* NaGe2N3 (space group Cmc21), (110) slab: r2SCAN+rVV10 IP 4.85 eV
* Sr2La8TiSi5O26 (space group P1): HSE06 theoretical band-gap energy 6.01 eV
* KIn2Sb2 (space group P63/mmc): r2SCAN+rVV10 average volume per atom 35.3 Å³ per atom
* TiBe4 (space group I4/mmm): r2SCAN mass per unit volume 2.81 g/cm3, energy above the convex hull of competing phases 130 meV atom⁻¹, cohesive energy per atom 4.08 eV/atom, total DOS at the Fermi energy 0.36 per eV per atom
* HgCd2S3 (space group Cc): HSE06+D3 magnetic moment 0.00 μB/atom
* AgCdInSe3 (space group Cm), (010) slab: r2SCAN+rVV10 surface energy 0.44 J m⁻²
* Hg3(BO3)(PO4) (space group Pna21): DD-r2SCANH with spin-orbit coupling theoretical band-gap energy 3.39 eV
* GdNi7O12 (space group Im-3), (301) slab: r2SCAN surface energy 1.78 J m⁻²
* TlFeSe2 (space group C2/m): r2SCAN elastic shear modulus 6 GPa, Young's modulus of elasticity 16 GPa
* TiNb2C3 (space group C2/m), dilute S solute: r2SCAN C-site substitutional solution enthalpy of S 0.29 eV, solution energy of S on the C site at saturation 1.89 eV, S_C defect relaxation volume ΔV_rel 10.2 Å3
* ZnGaAsS (space group R3m), (11-20) slab, against: GaAs: HSE06, as a correction to r2SCAN+rVV10 ionization energy (HSE06) 5.51 eV, electron affinity (EA) from the HSE06 hybrid functional 3.47 eV
* MgZn2Te3 (space group Cc): r2SCAN mass per unit volume 4.92 g/cm3, energy above the convex hull of competing phases 13 meV atom⁻¹, cohesive energy per atom 2.63 eV/atom
* Zr15IrO32 (space group P1): r2SCAN E_f -3.53 eV/atom
* ScPt2Cu (space group P4/mmm), V(Sc)^0 defect: r2SCAN with the RPA's correction RPA-corrected scandium vacancy formation energy 3.75 eV
* SrMg6Sn2 (space group P4/mmm), (112) slab: r2SCAN r2SCAN molecular adsorption energy of H2 -0.11 eV
* CaTiAsTe (space group R3m): r2SCAN E_f -1.21 eV/atom